Calculated properties

the W-Mn-Zn compound WMnZn (Ama2) was studied in r²SCAN, where its volume per atom equals 13 Å3/atom.